Calculations on the In4Se3S2(20-3) surface in C2/m with r²SCAN+rVV10 yield a surface energy of 0.31 J m⁻². With r2SCAN meta-GGA, we obtain for the Sc8Hf3TaN12(13-3) surface in C2 a surface energy of 1.53 J m⁻². Calculations on the PrSb3S6(100) surface in P21/m with r²SCAN+rVV10 yield a surface energy of 0.28 J m⁻². With r2SCAN meta-GGA, we obtain for the (001) surface of CaMnO3 in Pnma a surface energy of 1.36 J m⁻². With DFT (PBEsol), we obtain for the Tl2Sb2O(PO4)2(010) surface in P21/c a surface energy of 0.15 J m⁻². Calculations on the NaCl-type gallium monoarsenide(311) surface with r2SCAN meta-GGA (remark: perhaps lowered by a distortion) yield a surface energy of 0.21 J m⁻². When GaAs (F-43m) is measured, the surface energy is 0.76 J/m² ((110) face, fracture surface energy). With r2SCAN meta-GGA, we obtain for the TaBP2O9(110) surface in P2/c a surface energy of 0.74 J m⁻². With r²SCAN+rVV10, we obtain for the CuPd3O4(201) surface in Pnnm a surface energy of 1.66 J m⁻². With r2SCAN meta-GGA, we obtain for the MnCo2Ga4(100) surface in P4/mmm a surface energy of 1.48 J m⁻². Calculations on the Sc3Hf2TaB12(0001) surface in P6/mmm with r2SCAN meta-GGA yield a surface energy of 3.27 J m⁻². With r²SCAN+rVV10, we obtain for the ZnAl6Si2(100) surface in C2/m a surface energy of 1.04 J m⁻². Calculations on the Cs5KTi2O7(010) surface in Pc with r2SCAN meta-GGA yield a surface energy of 0.44 J m⁻². Calculations on the MgSi8C8(0001) surface in P-6m2 with DFT (PBEsol) (remark: may be polar) yield a surface energy of 1.82 J m⁻². Calculations on the (310) surface of Li3SrTa4O12 in Im-3 with r²SCAN+rVV10 yield a surface energy of 1.49 J m⁻². Calculations on the CoFe2N3(031) surface in Imm2 with r2SCAN meta-GGA yield a surface energy of 1.31 J m⁻². With r2SCAN meta-GGA, we obtain for the Hf2V2WO12(100) surface in Pbcn a surface energy of 0.65 J m⁻². With r²SCAN+rVV10, we obtain for the Mo5Ru(11-21) surface in P-3m1 a surface energy of 3.33 J m⁻². With r2SCAN meta-GGA, we obtain for the Lu5TiPt6(001) surface in Amm2 a surface energy of 1.27 J m⁻². With r2SCAN meta-GGA, we obtain for the ThNi2Si2(112) surface in P4/nmm (spin-unpolarized) a surface energy of 1.70 J m⁻². With r²SCAN+U, we obtain for the double perovskite tricalcium tungstate(001) surface a surface energy of 1.15 J m⁻². With r2SCAN meta-GGA, we obtain for the Ru3IrSb9Te3(02-21) surface in R3 (remark: may be polar) a surface energy of 0.88 J m⁻². With r2SCAN meta-GGA, we obtain for the Pt5Al2O4(01-12) surface in P-3m1 a surface energy of 1.63 J m⁻². Calculations on the (100) surface of rock-salt ZrN in Fm-3m with DFT (PBEsol) yield a surface energy of 1.63 J m⁻². Calculations on the Cu6Be6Zn(112) surface in I4/mmm with r2SCAN meta-GGA yield a surface energy of 1.92 J m⁻².